{"formula": "PtNi3Ge4", "sg": "Pm, monoclinic", "case": "fixed PtNi3Si4 cell", "xc": "PBEsol", "electronic density of states near the Fermi level (within about 0.2 eV) [states/eV per atom]": 0.278}
{"formula": "Ga4Se3S", "sg": "P3m1, trigonal", "xc": "PBE+D3(BJ)", "ΔH_f [eV atom⁻¹]": -0.59}
{"formula": "Ti3NbCo12", "sg": "Cmmm", "case": "-0.75% biaxial strain in the (010) plane", "xc": "PBEsol", "V/N [Å³ per atom]": 11.0}
{"formula": "NbSiC2", "sg": "R3m, rhombohedral", "case": "under uniaxial strain of -0.75% in the [1-100] direction", "xc": "PBE", "electronic density of states near the Fermi level (within about 0.2 eV) [states/eV per atom]": 0.457, "mean Fermi velocity ⟨v_F⟩ [10⁵ m/s]": 3.464}
{"formula": "SiGeS4", "sg": "P21, monoclinic", "xc": "HSE06@PBE", "calculated direct gap E_g,dir [eV]": 2.951}
{"formula": "NiCoPt2", "sg": "Cmmm, orthorhombic", "xc": "PBEsol", "electronic density of states near the Fermi level (within about 0.2 eV) [states/eV per atom]": 1.256, "mean Fermi velocity ⟨v_F⟩ [10⁵ m/s]": 3.021, "spin polarisation near the Fermi level [%]": -58.89, "maximum local spin moment [μ_B]": 1.863}
{"formula": "Fe7Co5Ni2", "sg": "P2/m", "case": "-1% biaxial strain in the (001) plane", "xc": "LDA", "electronic density of states near the Fermi level (within about 0.4 eV) [states/eV per atom]": 0.967, "spin polarisation near the Fermi level [%]": -70.04, "maximum local spin moment [μ_B]": 2.820}
{"formula": "La2Ni2Cu4P5", "sg": "I4/mmm, tetragonal", "xc": "PBE", "ΔH_f [eV atom⁻¹]": -0.71}